{"compound": "BaLaNO (100)", "space_group": "Pca21", "system": "d_slab = 7.4 Å", "method": "DFT-HSE06", "calculated band gap [eV]": 1.40}
{"compound": "CoGa2Al6", "space_group": "Immm", "system": "(001) surface, 18.7 Å film", "method": "DFT-HSE06", "calculated band gap [eV]": 0.00}
{"compound": "ordered Sn0.5Si0.5N", "space_group": "Ima2", "method": "GW (G0W0 from HSE06)", "calculated band gap [eV]": 1.42}
{"compound": "Na4InBr5 (100)", "space_group": "I4/m", "system": "d_slab = 14.4 Å", "method": "HISS+SOC", "calculated band gap [eV]": 3.07}
{"compound": "Y2ScGaN4 (010)", "space_group": "C2/m", "system": "d_slab = 4.9 Å", "method": "HISS+SOC", "remark": "doubtful: the run may have ended in a false, metastable or unconverged electronic or spin state", "calculated band gap [eV]": 0.00}
{"compound": "Ti6Ga2Se", "space_group": "Fm-3m", "method": "DFT-HSE06", "remark": "doubtful: the gap is so narrow that the bands may be crossed or inverted", "calculated band gap [eV]": 0.09}
{"compound": "kermesite (Sb2OS2)", "space_group": "P-1", "system": "sheet, 1 layer", "method": "HSE06+D3(BJ)", "calculated band gap [eV]": 2.75}
{"compound": "NbMo5", "space_group": "C2/m", "system": "(010) surface, 6.7 Å film", "method": "BEEF-vdW", "calculated band gap [eV]": 0.00}
{"compound": "PdNiSb", "space_group": "F-43m", "method": "DFT-HSE06", "calculated band gap [eV]": 0.00}
{"compound": "W2Mo3Se10", "space_group": "Cm", "system": "sheet, 2 layers", "method": "HSE06+D3(BJ)", "calculated band gap [eV]": 1.74, "lab value": "bulk Mo0.6W0.4Se2 (alloy, P63/mmc): smallest direct gap 1.55 eV (single crystal, 300 K, A exciton transition energy, exciton binding not added, piezoreflectance)"}
{"compound": "Y8RuCu2", "system": "(110)-oriented film, ca. 10 Å thick, in the ordered crystal's own setting, outermost Y sites occupied by Lu", "method": "DFT-PBEsol", "calculated band gap [eV]": 0.00}
{"compound": "Nb2RhAu2", "space_group": "Immm", "method": "HISS+SOC", "calculated band gap [eV]": 0.00}